First-principles data

LaMgBi2 intermetallic (I4/mmm) was studied in GGA-PBEsol (remark: doubtful), where its density of states N(E) averaged over approximately EF ± 0.2 eV equals 0.531 states/eV per atom.
Sr2WAgO6 (C2/m) (+2.4% uniaxial strain along [001]) was studied in r²SCAN, where its density of states N(E) averaged over approximately EF ± 0.2 eV equals 0.301 states/eV per atom, its strain energy Es equals 2.977 meV atom⁻¹ and its longitudinal stress in uniaxial tension (+) or compression (−) equals 2.994 GPa.
lanthanum ruthenium zinc carbide (LaRu2Zn2C) (P4/mmm) was studied in optB88-vdW, where its density of states N(E) averaged over approximately EF ± 0.2 eV equals 0.512 states/eV per atom.
Within MS-B86bl, PtCoO2 delafossite is found to have a density of states N(E) averaged over approximately EF ± 0.2 eV of 0.138 states/eV per atom.